{"formula": "WMnP", "sg": "Pnma", "xc": "DFT-r2SCAN", "bulk modulus [GPa]": 222}